DFT results

compound & symmetry & system & method & remark & result \\
\hline
ordered SnSe0.5Te0.5 & I41/amd & - & r2SCAN & - & density 6.173 g/cm³; mean distance to the nearest neighbour 3.012 Å; lattice constant a 6.217 Å; lattice constant c 12.36 Å; mean distance from Sn to its 6 nearest neighbours 3.104 Å \\
In2V3Ti & Amm2 & - & r2SCAN & - & volume 16 Å³/atom \\
Ni4CaO8 & R-3m & gold on the nickel site (site 1 of 2), 1 in 8 & LDA & - & density of states within about 0.4 eV of the Fermi level 0.504 states/eV per atom; spin polarisation near the Fermi level 31.55 %; net spin moment of the cell 4.448 μB; largest spin moment on one atom 1.189 μB \\
W6Ta5Ti & Immm & (001) facet, 20.3 Å film & TM & - & work function 4.9 eV \\
Cu4Ga3AlO8 & P2/m & Pb substituting for Cu (site 1 of 2), 1 in 8 & r²SCAN+rVV10+SOC & - & calculated gap between filled and empty levels 0.000 eV \\
mitrofanovite Pt3Te4 & R-3m & Mo substituting for Pt (next to 3 Pt and 3 Te), 1 in 12 & r2SCAN & - & lattice constant a 4.011 Å; lattice constant c 37.46 Å; mean distance from the doped site to its 6 nearest neighbours 2.691 Å; change in volume per atom 1.495 % \\
Ir4YCa & F-43m & strontium on the yttrium site, 1 in 4 & HSE06 & - & density of states within about 0.4 eV of the Fermi level 0.574 states/eV per atom \\
HfSeTe & Cm & Sb substituting for Te (site 4 of 5), 1 in 10 & rVV10 & - & density of states within about 0.4 eV of the Fermi level 0.242 states/eV per atom \\
Zn7S2Te5 & R3m & neutral Zn vacancy (site 6 of 7), 42-atom cell & BLYP+D3 & doubtful & net spin moment of the cell 0.343 μB; largest spin moment on one atom 0.088 μB \\
Ti2PtSi2 & P4/mbm & - & PBEsol+DMFT & - & largest lasting moment of a d shell in the paramagnet 0.178 μB; largest instantaneous moment of a d shell 1.649 μB; mass enhancement of the quasiparticles 1.189 \\
AlZn2Y3Mg3 & P-62m & - & r2SCAN & - & density of states within about 0.2 eV of the Fermi level 0.496 states/eV per atom \\
ordered BaPbTa1.5Nb0.5O6 & I4mm & - & MACE-MPA-0 (machine-learned potential) & - & shear modulus (Hill average) 62.30 GPa; Young's modulus (Hill average) 166.3 GPa; highest zone-centre vibration of the computed cell 613.7 cm⁻¹; energy of mixing from BaPbTa2O6 and BaPbNb2O6 in the P4/mmm structure -5.277 meV/atom; Poisson's ratio (Hill average) 0.335; longitudinal speed of sound in a polycrystal 5.285 km/s \\
Cu2HgSiS4 & Pmn21 & Mo substituting for Si, 1 in 4 & r²SCAN+D3(BJ)-ATM & - & net spin moment of the cell 2 μB; largest spin moment on one atom 1.199 μB \\
Ti2InAl & P4/mmm & (110) surface, 6.1 Å film & r2SCAN & - & density of states within about 0.2 eV of the Fermi level 1.130 states/eV per atom \\
ordered ZnLuAl0.5Ga0.5SeTe3 & P1 & - & PBEsol & - & mean electron effective mass 0.35 m_e \\
NiUSb2 & P4/nmm & (100) facet, 8.6 Å film & PBEsol & - & net magnetic moment 0.5 μB/atom \\
SrCa3Sn2O8 & Amm2 & - & HSE06 & - & mean distance from Ca to its nearest neighbour 2.220 Å \\
Co6BSn2 & Fm-3m & (111) facet, 8.6 Å film & PBEsol & doubtful & density of states within about 0.2 eV of the Fermi level 1.297 states/eV per atom; spin polarisation near the Fermi level -58.84 % \\
ordered In0.8Ga0.2As0.8Sb0.2 & Imm2 & - & PBEsol & - & formation energy -0.2 eV/atom \\
Hg3Cs2I8 & Cm & neutral cesium vacancy defect, 26-atom cell, from the pure elements & LDA & doubtful: it includes the strain energy of another functional's geometry & formation energy 4.5 eV \\
TaNbFe2Co2Ga2 & P-4m2 & - & MACE-MPA-0 (machine-learned potential) & - & volume 13 Å³/atom \\
ordered In0.8Ga0.2As & I-4m2 & - & MACE-MPA-0 (machine-learned potential) & - & formation energy -0.3 eV/atom \\
AgCo4Nb & F-43m & neutral hydrogen interstitial, 24-atom cell & r²SCAN+rVV10 & - & density of states within about 0.4 eV of the Fermi level 0.875 states/eV per atom; spin polarisation near the Fermi level -45.25 %; net spin moment of the cell 22.44 μB; largest spin moment on one atom 1.793 μB \\
Al4Ga3PAs6 & Cm & - & LDA & - & calculated widest gap near the Fermi level 1.255 eV; calculated gap between filled and empty levels 1.255 eV \\
NiMnS4 & Imma & - & BEEF-vdW & not the ground state & density of states within about 0.4 eV of the Fermi level 0.374 states/eV per atom; spin polarisation near the Fermi level -17.31 %; largest spin moment on one atom 2.832 μB \\
SnRe3S4Te4 & R3m & - & PBEsol & - & density of states within about 0.4 eV of the Fermi level 0.408 states/eV per atom \\
ZnNi2PdSc4 & R-3m & (10-10) facet, 3.9 Å film & PET-OMat-S (machine-learned potential) & - & surface energy 1.3 J/m2 \\
ZrRhCuIn & F-43m & (110) surface, 9.1 Å film & HSE06 & - & calculated band gap 0.0 eV \\
hexalithium uranate & R-3m & (10-11) facet, 15.5 Å film & r2SCAN & - & surface energy 0.5 J/m2 \\
Sc3AsTe & P21/m & Bi substituting for Sc (12-fold site), 1 in 18 & PBEsol & - & density of states within about 0.4 eV of the Fermi level 0.769 states/eV per atom \\
Mg2IrCuO6 & R3 & neutral Cu vacancy, 40-atom cell & rev-vdW-DF2 & - & density of states within about 0.4 eV of the Fermi level 0.598 states/eV per atom \\
MgZn2HgSeTe3 & Pm & - & PBEsol & - & mean electron effective mass 0.07 m_e \\